[r²SCAN+D3(BJ)] Mg2SiO4 (magnesium orthosilicate) (space group Cmc2_1), tungsten atom occupying a silicon lattice site (W(Si)), 1 in every 10 substituted (remark: doubtful: the run may have ended in a false, metastable or unconverged electronic or spin state): substitution energy = 3.9 eV
[r²SCAN+D3(BJ)] perovskite zinc metagermanate (space group Pnma), silicon atom occupying a zinc lattice site (Si(Zn)), 1 in every 8 substituted: substitution energy = 2.6 eV